Simulation summary

We ran DFT (PBEsol) on hexagonal Re9CN2 (P-62m) and found that its computed band gap is 0.00 eV. When trigonal B3N2As (P3m1) (pressure: 8 GPa) is calculated with DFT (r2SCAN), the relative change in volume ΔV/V0 is -3.159 %.